First-principles data

## GeTi2SnO6 (space group P4/mmm, #123)
DFT-HSE06 results
calculated smallest direct gap: 2.446 eV